formula, space group, case, functional, ¹³C hyperfine A-tensor eigenvalue closest to zero [MHz], A(¹³C) principal value (second largest in magnitude) [MHz], ¹³C hyperfine tensor eigenvalue with the largest absolute value [MHz], core spin-polarisation contribution to the ¹³C Fermi contact term [MHz]
4H-SiC, P63mc, "B on Si's site next to interstitial C, 4H polytype, charge 0, spin 1/2, on the hexagonal site of Si, about Cs symmetry, nucleus: C with 4 Si at 1.87 to 1.89 Å, 4.29 Å from the atom with the most spin, mean of 2 alike", hybrid DFT (HSE06), 9.82, 9.86, 13.5, -0.92